Simulation summary

intermetallic MgRh₂Bi (#123) by r2SCAN meta-GGA → imaginary part of the interband dielectric function at 0.5 eV 28, imaginary part of the interband dielectric function at 0.75 eV 29, imaginary part of the interband dielectric function at 1 eV 19, imaginary part of the interband dielectric function at 1.25 eV 19, imaginary part of the interband dielectric function at 1.5 eV 17, imaginary part of the interband dielectric function at 2 eV 20
rubidium sodium neptunium bromide RbNaNp₂Br₈ (#2) by r2SCAN+rVV10 → me*[001] 12 m_e